HSE06 hybrid DFT gives AgCu₂Pt (No. 187) a density of states within about 0.2 eV of the Fermi energy of 0.258 states/eV per atom and a mean Fermi speed of 12.18 10⁵ m/s.

DFT (PBEsol) gives RbLiHfF₆ (No. 149) a GH of 11.38 GPa, a Young's modulus (Voigt–Reuss–Hill average) of 29.60 GPa, a c11 of 45.88 GPa, a c12 of 20.33 GPa and a c13 of 15.07 GPa.

r2SCAN meta-GGA predicts that cubic yttrium oxide fluoride (No. 216) has a volumetric mass density of 5.277 g/cm³, an average nearest-neighbor distance of 2.331 Å, a lattice parameter a of 5.383 Å and an average distance from the Y site to its 8 nearest neighbors of 2.331 Å. As measured, YOF (phase not stated) has a density of 5.18 g/cm³.

SG4 gives K₃F₂Br (No. 71) (+4.5% uniaxial strain along [100], other dimensions held) a strain energy of 3.148 meV/atom and an axial stress under uniaxial loading (tensile positive) of 1.036 GPa.